Simulation summary

Within optB88-vdW//rev-vdW-DF2, Cl atom transfer from adsorbed Al(C2H5)Cl2 to the Al-terminated Ni2Al3(10-11) surface, leaving Al(C2H5)Cl* (remark: the same calculation in rev-vdW-DF2 missed its lab check) is found to have an Ea from the adsorbed reactant of 0.37 eV and a transition-state level on the energy profile, with the gas-phase reactant as zero of -2.14 eV.